Calculated properties

crystal, symmetry, case, method, remark, result
La2Mn2Si2N, "C2/m, no. 12", -, r²SCAN, -, Curie–Weiss θ -499 K
MgB2C2, "Cmce, no. 64", B interstitial (B(i)), DD-RSH-CAM, further charges may be stable, (3+/+) transition level above the valence band 0.60 eV; (3+/+) transition level below the conduction band 1.38 eV; (+/0) donor level above the valence band 1.10 eV; (+/0) donor level below the conduction band 0.88 eV; (0/-) acceptor level above the valence band 1.11 eV; (0/-) acceptor level below the conduction band 0.87 eV
MgVIr2, P4/mmm, -, r²SCAN, -, magnitude of the V quadrupole coupling constant 0.060 MHz; Vzz at the Ir nucleus 19.4 ×10²¹ V/m²; EFG asymmetry parameter η at the Ir site 0.00; magnitude of the Ir quadrupole coupling constant 383 MHz; highest Ir NQR frequency 191 MHz
Ca5Ge2Bi, "I4/mcm, no. 140", -, r²SCAN, -, calculated E_gap 0.29 eV
Fe6AlSi, "P4/mmm, no. 123", -, r²SCAN, -, real part of the relative permittivity at 633 nm 0.61
CoPt6Cu, "Fm-3m, no. 225", -, r²SCAN, -, Vzz at the Pt nucleus -5.27 ×10²¹ V/m²; EFG asymmetry parameter η at the Pt site 0.61
ZrNiIrIn, "F-43m, no. 216", Ir-193 Mossbauer data, r²SCAN, -, Mössbauer quadrupole splitting of iridium 0.15 mm/s; Vzz at the Ir nucleus 1.00 ×10²¹ V/m²; EFG asymmetry parameter η at the Ir site 0.00
Y3Mg3Pt2Cu, "P-62m, no. 189", -, r²SCAN, -, Vzz at the Pt nucleus 21.5 ×10²¹ V/m²; EFG asymmetry parameter η at the Pt site 0.00
beta-Ga2O3, C2/m, Sn on Ga's site next to a vacancy of O, HSE, -, binding energy of the complex for Fermi energy at the conduction band edge (positive = bound) 0.47 eV; binding energy of the complex for neutral pair from neutral constituents (positive = bound) 0.47 eV
"InxAl1−xP (x = 0.4375)/GaAs1−xPx (x = 0.0625) heterostructure, coherently strained to (001)-oriented GaAs", -, -, HSE06 + SOC, -, conduction band offset ΔEc (positive if lower in the first layer) -0.117 eV
Rb2MoO3(SeO3), Pnma, at 300 K, r²SCAN, -, ω at 50% κph accumulation 60 cm⁻¹
PbBi2Te4/WS2 heterobilayer, -, -, HSE06 with a spin-orbit shift, -, calculated bandgap of the bottom layer 2.044 eV; calculated bandgap of the top layer 0.449 eV
Y2TiIr2, "C2/c, no. 15", Ir-193 Mossbauer data, r²SCAN, -, Mössbauer quadrupole splitting of iridium -3.87 mm/s; Vzz at the Ir nucleus -23.6 ×10²¹ V/m²; EFG asymmetry parameter η at the Ir site 0.62
YNb3S6, "P6_3/mcm, no. 193", mobile electrons, HSE06 + SOC, -, highest power factor normalised by the relaxation time at 600 K 23 ×10¹⁰ W/(m K² s); highest power factor normalised by the relaxation time at 900 K 38 ×10¹⁰ W/(m K² s)
NaBS2O8, "P2/c, no. 13", at a temperature of 300 K, r²SCAN, -, percentage share of four-phonon interactions in the scattering of heat-conducting phonons 16; tunnelling contribution as a percentage of thermal conductivity 19
WCo2Pt, "I-4m2, no. 119", -, r2SCAN + SOC, -, magnetocrystalline anisotropy K -3.97 MJ/m³; magneto-crystalline anisotropy energy E_MCA -0.64 meV per magnetic atom
NaY(PO4)F, "C2/m, no. 12", "N dopant on an O site (N(O)), lattice site 8j, frac. coords. 0.19 0.32 0.65, grown under conditions where the defect forms most readily", r2SCAN with HSE06 band edges, -, defect formation energy of the +2 charge state for EF at the valence band edge -0.27 eV
La12Co6In, "Im-3, no. 204", -, r2SCAN + SOC, -, magnetocrystalline anisotropy K 0.0079 MJ/m³; magneto-crystalline anisotropy energy E_MCA 0.0043 meV per magnetic atom
HfSi/InGaAs2(001) interface, -, -, r²SCAN, -, interfacial energy 0.66 J m⁻²
SrHg2O2Cl2, "P2_1/c, no. 14", "antisite Cl on the O sublattice (Cl(O)), position 4e, fractional coordinates 0.33, 0.08, 1.0, with the crystal's decomposition phases as atomic reservoirs", r2SCAN with HSE06 band edges, -, defect formation enthalpy with the Fermi energy at midgap 0.56 eV
C6H12O4, "P2/c, no. 13", -, r2SCAN+rVV10 shifted to the HSE06 gap, -, optical absorption edge at 10 μm⁻¹ (direct transitions only) 9.31 eV
La3AuSiSe7, "P6_3, no. 173", Au-197 Mossbauer data, r2SCAN+rVV10, -, Mössbauer quadrupole splitting of gold 3.68 mm/s; Vzz at the Au nucleus 34.7 ×10²¹ V/m²; EFG asymmetry parameter η at the Au site 0.00
Bi4SnS7, "P-3m1, no. 164", mobile electrons, r2SCAN + SOC, "The undoped crystal's own electrons and holes change the coefficient by 10 μV/K or more up to 10¹⁸ per cm³ at 300 K, up to 10¹⁹ at 600 K and up to 10¹⁹ at 900 K, and the second set's often at heavier doping and lower temperature too. Those values hang on the gap, and on giving electrons and holes the same relaxation time. r2SCAN usually makes a gap too narrow. HSE06 gives these bands a gap of 0.50 eV", highest power factor normalised by the relaxation time at 300 K 2.4 ×10¹⁰ W/(m K² s); highest power factor normalised by the relaxation time at 600 K 4.4 ×10¹⁰ W/(m K² s); highest power factor normalised by the relaxation time at 900 K 7.4 ×10¹⁰ W/(m K² s)
In0.6875Al0.125Ga0.1875As0.6875Sb0.3125/InAs0.5625P0.125Sb0.3125 on GaSb(001), -, -, HSE06 + SOC, -, conduction band offset ΔEc (positive if lower in the first layer) -0.152 eV; calculated bandgap of the second layer 0.125 eV
As2TeSe2, "C2/m, no. 12", "antisite Te on the Se sublattice (Te(Se)), 4i, frac. coords. 0.14 0 0.97, growth conditions minimizing the defect's E_form", r2SCAN+rVV10 with HSE06 band edges, -, defect formation energy of the 0 charge state for EF at the valence band edge -0.01 eV
interface between AlO0.6N0.6 and monolayer MoS2, -, -, r²SCAN, a learned potential made the glass; this method failed its lab check, gate dielectric density 3.007 g cm⁻³; electronic dielectric constant of the gate insulator 3.534
YScO3, "P6_3cm, no. 185", valence-band holes, r2SCAN + SOC, -, highest power factor normalised by the relaxation time at 900 K 25 ×10¹⁰ W/(m K² s)
"ZnSe/ZnS1−xTex (x = 0.3125) heterostructure, coherently strained to (001)-oriented GaAs", -, -, HSE06 + SOC, the hole barrier from the first layer into the second missed its lab check, conduction band offset ΔEc (positive if lower in the first layer) 0.208 eV
calcium ferrite-type SrIn2O4, -, "Cl dopant on an O site (Cl(O)), 4c position, (x, y, z) = (0.48, 0.25, 0.28), growth chemical potentials minimizing the defect's E_form", r2SCAN with HSE06 band edges, further charges may be stable, defect formation energy of the +1 charge state for EF at the valence band edge -0.74 eV
ErZn12/ZnO(10-10) interface, -, -, r²SCAN, -, interfacial energy 0.31 J m⁻²
CsNa2TcO4, "I-42m, no. 121", -, r2SCAN + SOC, -, magnetocrystalline anisotropy K -0.020 MJ/m³; magneto-crystalline anisotropy energy E_MCA -0.017 meV per magnetic atom
EuCo2Ga3, "Cmcm, no. 63", -, r2SCAN+U, -, antiferromagnetic ordering temperature 439 K; magnon velocity (minimum) 3.7 km/s